Computed values

Within DFT-LDA, MgAcGeBr in R-3m is found to have a computed smallest valence-to-conduction band gap at the same k-point of 0.966 eV.

rhombohedral Cd₄STe₃ in R3m was studied in PET-OMAD-S (machine-learned potential) (remark: without LO-TO splitting), where its highest optical phonon frequency at Γ equals 263 cm-1.

tetragonal In₄N₂PAs in P4̄2m was studied in r2SCAN meta-GGA, where its unit-cell edge length a equals 5.507 Å, its c lattice constant equals 5.477 Å, its calculated density equals 5.930 g/cm³ and its average nearest-neighbor distance ⟨dNN⟩ equals 2.317 Å.

orthorhombic W₂AuPd₃ in Pmm2 (+1.6% uniaxial strain along [001]) was studied in CHGNet 0.3.0 (machine-learned potential), where its wavenumber of the lowest-lying optical phonon at the Brillouin zone centre (negative if imaginary) equals 39.53 cm-1.

Within r²SCAN+D3(BJ)-ATM, Y2SiMoO8 in I-4 (+2.4% biaxial strain in the (001) plane) is found to have a cell volume per atom of 11.9 Å^3/atom.

SiTeS in I212121 was studied in DFT-LDA, where its me* equals 0.50 m₀.

TaWNb2S8 in P3m1 was studied in rVV10, where its bulk modulus B0 equals 55 GPa.

Within Stillinger-Weber (force field), Hg4SSe3 in P3m1 is found to have a wavenumber of the lowest-lying optical phonon at the Brillouin zone centre (negative if imaginary) of 32.07 cm-1.